Simulation summary

* amorphous phase of In-Ga-Zn-O with 2:1:3 cation stoichiometry, Zn atom (neighbours O at 1.91, 1.98, 2.02 and 2.09 Å; H at 1.83 Å; nearest metal Zn at 2.87 Å; 1.83 Å from the defect) at interstitial H (charge 0; as H on metal; nearest metals Zn at 1.8 Å, Zn at 1.9 Å, Zn at 2.6 Å, Ga at 2.6 Å and Zn at 3.0 Å): HSE06 on r2SCAN geometries (remark: a learned potential made the glass; the structure isn't a minimum in HSE06; this form is never the stable one in HSE06) local s spin magnetization inside the PAW sphere -0.004 electrons, p-electron spin moment of the atom within its PAW sphere 0.006 electrons, d-projected spin population within the atomic PAW sphere 0.042 electrons
* dopant–vacancy pair (La on the Hf site, O vacancy) at the head-to-tail 90° (011) domain wall in the Pca21 phase of Hf0.5Zr0.5O2, a twin that exchanges b and c, by the operation (a,c,b), cations ordered in planes that alternate along a, charge +1, defect at (0, 0, 0) and (0.25, -0.25, -0.25) of the non-polar parent's cell, 3-fold O site, one defect per 75 Å² of wall: LDA on r2SCAN+rVV10 geometries (remark: not checked against measurements; the periodic cell distorts the wall's potential step; uncorrected for its images' field, which can attract the wall) magnitude of the energy change of the defect from one domain to the other 0.001 eV
* reaction RuCp2* + H* → Ru(Cp)* + CpH* on Al-terminated RuAl(100): harmonic transition-state theory on rev-vdW-DF2 (remark: this method missed its lab check on barriers; the path may rise further; only an estimate, as no saddle converged) log10 of the forward rate coefficient in s⁻¹ per surface site at 200 °C, for unit coverages of the reactants -5.2, log10 of the forward rate coefficient in s⁻¹ per surface site at 300 °C, for unit coverages of the reactants -2.3, log10 of the forward rate coefficient in s⁻¹ per surface site at 400 °C, for unit coverages of the reactants -0.3, log10 of the backward rate constant in site⁻¹ s⁻¹ at 300 °C and unit coverages -17.9
* a-Al2O3 with an OH site density of 7.2 sites/nm², tricarbonyl(cycloheptatriene)molybdenum adsorbed on a full inhibitor layer of acetylacetone (enol) (bound by Hacac + OH* → C5H7O2* + H2O; 3.6 per nm²), less one molecule per cell,, cell footprint 1.11 nm², gas pressure set to 10 Pa: transition-state theory on ωB97M-V//r2SCAN+rVV10 (remark: not checked against measurements; one patch of a glass that a learned potential made; the slab has a lower form; with estimated vibrations) log10(equilibrium coverage) of the molecularly adsorbed species at 250 °C, as a fraction of sites and with reactions neglected -7.1
* Si(100)-(2×1):OH,H (one pair per dimer, OH confined to one side of the dimer row), inhibitor layer of aniline (bound by aniline → C6H6N* + H*, opening a bond of the surface), 1.18 nm² periodic slab model: optB88-vdW//r2SCAN+rVV10 (remark: r2SCAN+rVV10 missed its lab check on layers' densities and losses; this layer may not form) differential reaction energy per molecule between coverages of 0 and 0.8 nm⁻² -0.94 eV, differential reaction energy per molecule between coverages of 0.8 and 1.7 nm⁻² -1.15 eV, differential reaction energy per molecule between coverages of 1.7 and 2.5 nm⁻² -0.77 eV, differential reaction energy per molecule between coverages of 2.5 and 3.4 nm⁻² 0.20 eV
* Rh(CO)(a) → Rh(a) + CO(a) on the RhAl(110) surface terminated by both Al and Rh: RPBE//rev-vdW-DF2 reaction barrier measured from the adsorbed reactant 0.56 eV
* the reaction CH3CHC* → CH2CHC* + H* on Si-terminated PtSi(011) (axes b < a < c): r2SCAN+rVV10//rev-vdW-DF2 (remark: not checked against measurements; the surface itself rearranges) ΔE of reaction with adsorbates at infinite separation -0.59 eV
* scandium-doped wurtzite GaN (8.33% of cation sites), Ga44Sc4N48 SQS (one configuration), (0001) film strained biaxially by +3%, homogeneous +P to -P or reverse switching through the layered hexagonal structure: r2SCAN (remark: the same calculation in r2SCAN+rVV10 missed its lab check; real films switch at far lower fields) forward intrinsic coercive field (maximum-slope estimate from the switching path) 30.1 MV/cm, backward intrinsic coercive field (maximum-slope estimate from the switching path) 30.2 MV/cm
* monoclinic (P21/c) ZrO2 with Mg on 3.12% of the cation sites and compensating vacancies on 1.56% of the O sites, clamped to the polar phase's (001) plane at -2% biaxial strain, in its own lowest orientation, one quasi-random Zr31MgO63 cell: r2SCAN (remark: not checked against measurements) energy relative to the polar orthorhombic Pca2_1 film -37.8 meV per formula unit
* gaseous SiH3(hfac)⁻, doublet, anion of: (hexafluoroacetylacetonato)silane: ωB97X-D3(BJ) minimum center–ligand bond length r(Si–H) 1.500 angstrom, longest center-to-ligand Si–H distance 1.534 angstrom, minimum center–ligand bond length r(Si–O) 1.737 angstrom, longest center-to-ligand Si–O distance 1.907 angstrom, smallest H–Si–H valence angle 95 deg, widest H–Si–H angle 118 deg
* clean (0001) surface of ruthenium, reaction Hf(NMe2)4 → Hf(NMe2)3* + NMe2* (Hf(NMe2)4 = tetrakis(dimethylamido)hafnium) at a full inhibitor layer of thiophene (bound by thiophene → C4H4S*; 2.5 per nm²), cell footprint 1.57 nm², gas pressure set to 10 Pa: transition-state theory on rev-vdW-DF2//r2SCAN+rVV10 (remark: not checked against measurements; from a constrained structure, not a true saddle; with estimated vibrations) log10 of the rate constant from the adsorbed state in s⁻¹ at 250 °C -13.4
* extra Zn atom in organosilicate low-k glass (SiCOH) with one methyl group bonded to each Si, q = 0, ensemble mean over amorphous models, lowest-energy site in each: r2SCAN (remark: the glass is a bond-switching model) QTAIM charge of Zn 0.33 e, M_tot 0 Bohr magnetons
* HCOOH on Mo(110) with 7.1 preadsorbed F atoms per nm², periodic surface cell of 1.12 square nanometres: rev-vdW-DF2 (remark: the layer rearranges into a higher form than its reference, and a lower one may exist) net adsorbate charge (Bader partitioning of the electron density) -0.86 e, adsorption-induced work function change -0.58 eV, highest-frequency harmonic mode of the adsorbate 3484 cm⁻¹
* hydroxylated monoclinic ZrO2(-111), with 4.5 bridging OH per nm², reaction C3H9OSi* + H2O → C3H10OSi + OH* at a full inhibitor layer of (dimethylamino)trimethylsilane (bound by SiMe3(NMe2) + H* → SiC3H9* + C2H7N; 3.0 per nm²), 1.33 nm² cell, gas at 10 Pa: transition-state theory on HSE06-D3(BJ)//r2SCAN+rVV10 (remark: r2SCAN+rVV10 missed its lab check on layers' densities and losses; a higher saddle may lie on the way) log10 of the net rate per site in s⁻¹ at 150 °C, ignoring competing reactions -3.7, log10 of the net rate per site in s⁻¹ at 250 °C, ignoring competing reactions -1.9, log10 of the net rate per site in s⁻¹ at 350 °C, ignoring competing reactions -1.3, log10 of the net rate per site in s⁻¹ at 450 °C, ignoring competing reactions -1.1
* Al(CH3) adsorbed on Al/Co-terminated CoAl(110), periodic surface cell of 0.91 square nanometres: rev-vdW-DF2 adsorbate Bader charge, averaged over the adlayer, at 8.8 adsorbates/nm² 0.98 e
* elementary step TiHCl3* → TiCl3* + H* on the Al-terminated (110) surface of γ-TiAl: r2SCAN+rVV10//rev-vdW-DF2 (remark: this method puts whole depositions too far uphill; the energy of spin polarization is rev-vdW-DF2's; the slab's lower magnetic state isn't used) ΔE of reaction with adsorbates at infinite separation 0.01 eV
* loss of O⁻ from TaO(OH)3 on gas-phase electron attachment to leave neutral Ta(OH)3: B2GP-PLYP-D3(BJ)//ωB97X-D3(BJ) (remark: not checked against measurements) thermodynamic threshold energy at 0 K 6.79 eV
* amorphous Si3N4 with 4.3 NH2 and 4.3 NH per nm², H2O adsorbed on a full inhibitor layer of HCOOH (bound by HCOOH + NH2* → CHO2* + NH3; 4.3 per nm²), 1.16 nm² cell, gas at 10 Pa: transition-state theory on HSE06-D3(BJ)//r2SCAN+rVV10 (remark: r2SCAN+rVV10 missed its lab check on layers' densities and losses; one patch of a glass that a learned potential made; the slab has a lower form) log10(equilibrium coverage) of the molecularly adsorbed species at 250 °C, as a fraction of sites and with reactions neglected -7.4
* bare (100)-oriented TiN relative to amorphous Si3N4 with surface group densities of 4.3 nm⁻² for NH2 and 4.3 nm⁻² for NH, initial uptake of (benzene)(1,3-cyclohexadiene)ruthenium after the inhibitor butanethiol (100 Pa; a full layer wherever it stays), precursor gas at 10 Pa: transition-state theory on r2SCAN+rVV10 (no better than guessing on published processes) (remark: this method missed its lab check on sticking probabilities; first steps on ideal surfaces, not a film's selectivity; one patch of a glass that a learned potential made; the limits are for a further step that takes 1 s or no time; the slab has a lower form; this approach missed its lab check on selectivity; uptake on Si3N4 may be too low; uptake on TiN(100) may be too low) lower limit of log10 of the uptake rate on TiN(100) over that on Si3N4 at 150 °C -51.7, lower limit of log10 of the uptake rate on TiN(100) over that on Si3N4 at 250 °C -41.9, lower limit of log10 of the uptake rate on TiN(100) over that on Si3N4 at 350 °C -35.2, upper bound on log10(r_TiN(100)/r_Si3N4) at 150 °C -47.1, upper bound on log10(r_TiN(100)/r_Si3N4) at 250 °C -35.4, upper bound on log10(r_TiN(100)/r_Si3N4) at 350 °C -27.6
* fluorinated β-Ga2O3(010), θ(F) = 11.6 nm⁻², reaction Ga* + F* + Si(CH3)3(OCH3)(g) → Ga(OCH3)* + SiF(CH3)3(g) at a top Ga atom (originally bonded to 3 F and 2 O), in-plane supercell area: 1.37 nm2: ωB97M-V//r2SCAN+rVV10 (remark: not checked against measurements; the surface is metastable, as it has a lower form) reaction energy of the ligand's uptake -0.73 eV
* monoclinic HfO2(-111) hydroxylated to 2.3 bridged and 2.3 terminal OH groups/nm², surface O atom (bonded to 3 Hf, and to Hf of the adsorbate; 1.5 Å below the adsorbate-free surface's top heavy atom) beside the adsorbed product of the step O-H* + HfCl4 → O-HfCl3* + HCl, surface coverage 0.76 nm⁻²: PBEsol ΔSCF on r2SCAN+rVV10 geometries (remark: its lab check passed, but had no case like this; the product may have lower forms) O 1s XPS binding energy referred to the vacuum level of the surface before adsorption and calibrated to a single measured peak 535.29 eV, ΔEB(O 1s) relative to the substrate line -0.05 eV
* 4H-carborundum, point defect Co_C, 2a site, CN = 4 (Si), d_avg = 1.89 Å: DD-RSH-CAM (remark: this method missed its lab check on levels) zero-phonon line energy E_ZPL for capture of an electron by the defect with charge +2 1.79 eV, dFC (electron capture, initial charge state +2) 0.45 eV, mean phonon energy of the q → q − 1 electron-capture transition with q = +2 68 meV, lower-bound Huang-Rhys factor for capture of an electron by the defect with charge +2 6.6, classical barrier for nonradiative electron capture in the +2 charge state 0.99 eV, free-to-bound emission peak (radiative electron capture, initial q = +2) 1.34 eV
* cyclopentadiene dehydrogenation (CpH* → (Cp)* + H*) on Ir(111): RPBE//rev-vdW-DF2 reaction barrier measured from the adsorbed reactant 0.67 eV, Ea,app (from the gas-phase reactant) -0.32 eV
* a-SiO2 with an OH site density of 4.1 sites/nm², MoCl5 adsorbed on a full inhibitor layer of bis(dimethylamino)dimethylsilane (bound by SiMe2(NMe2)2 + H* → SiC4H12N* + C2H7N; 2.1 per nm²), cell footprint 1.45 nm², gas pressure set to 10 Pa: transition-state theory on r2SCAN+rVV10 (remark: not checked against measurements; one patch of a glass that a learned potential made; the slab has a lower form; with estimated vibrations) log10(equilibrium coverage) of the molecularly adsorbed species at 400 °C, as a fraction of sites and with reactions neglected -7.0